Simulation summary

With GGA-PBEsol, we obtain for AgAl6Cu4Ni in #139 (remark: doubtful: the cell and its end members may not have kept one structure) an excess enthalpy over a mechanical mixture of P4/mmm Cu2NiAl3 and P4/mmm Cu2AgAl3 of 31.21 meV/atom.